With r²SCAN, we obtain for cubic BaRuO3 a computed energy gap of 0.00 eV. Calculations on the (11-20) surface of Cd2ZnS2Se (P3m1) (6.2 Å film) with PBE0@PBE yield a computed energy gap of 3.38 eV. Calculations on the (001) surface of GeSnO4 (P21/c) (5.1 Å film) with r²SCAN+D3(BJ)-ATM yield a computed energy gap of 1.63 eV. With DFT-LDA, we obtain for the γ-TiAl(110) surface (P4/mmm) (d_slab = 6.0 Å) a computed energy gap of 0.00 eV. Measurements on bulk TiAl (phase not stated) find a band gap of 0 eV (metallic, no gap).